Sn substituting for Al (site 2 of 4) in tetragonal Ti7Cu3Al4 (P4mm) (25% Sn) was studied in N12-SX, where its density of states within about 0.4 eV of the Fermi energy equals 0.664 states/eV per atom. A neutral vacant Si site in tetragonal ThCo9Si2 (I4_1/amd) (24-atom cell) was studied in GGA-PBEsol, where its density of states within about 0.4 eV of the Fermi energy equals 1.259 states/eV per atom, its degree of spin polarisation around E_F equals -48.74 %, its net spin magnetic moment per cell equals 19.58 Bohr magnetons and its maximum site-projected spin moment equals 1.336 Bohr magnetons.